Computed values

When CsLaFeO3 (P63/mmc) is calculated with r2SCAN+U, the net magnetization is 0.00 μ_B/atom.
We ran r2SCAN on Np2Ir3Sn (P63/mmc) and found that its formation energy from the elements is -0.70 eV/atom.
We ran r2SCAN linear response on alpha-MoCl3 (C2/m) and found that its linear-response magnon bandwidth W is 53 meV, its θCW (linear response) is -276 K and its spin-wave velocity (linear response) is 21.4 km/s.
When Tl2CaO2 (P-3m1) is calculated with r2SCAN+rVV10, the density is 8.47 g/cc, the energy above the convex hull of competing phases is -22 meV/atom and the cohesive energy is 4.27 eV/atom.
When CuBr (F-43m) is measured, the cohesive energy is 132.8 kcal/mol, or 2.879 eV per atom. When gamma-CuBr (F-43m) is calculated with AFQMC on cohesion (with the RPA's size correction), the AFQMC cohesive energy is 2.99 eV/atom and the relative correlation contribution to the cohesive energy is 42 %.
When LuO(IO3) (P21) is calculated with HSE06, the theoretical energy band gap is 4.09 eV.
We ran rev-vdW-DF2 on yttrium tritelluride (Cmcm) and found that its formation energy from the elements is -0.95 eV/atom.
We ran r2SCAN on TiCrAl (Imma) and found that its formation energy from the elements is -0.19 eV/atom.
We ran PBE on Lu2Sc3O7 (C2/m) and found that its formation energy from the elements is -3.39 eV/atom.
When HfAs2Te3 (Cmc21) is calculated with r2SCAN+rVV10, the volume per atom is 27.7 Å³ per atom.
When gamma-Fe2SiO4 (Fd-3m) is calculated with PBE+U, the net magnetization is 0.00 μ_B/atom.
We ran r2SCAN on Mn2NBr (I-42d) and found that its largest altermagnetic band splitting is 0.41 eV, its avg. altermagnetic splitting ΔE_avg is 0.107 eV and its energy of the lowest non-altermagnetic order relative to the lowest altermagnetic order is 3.7 meV per magnetic atom.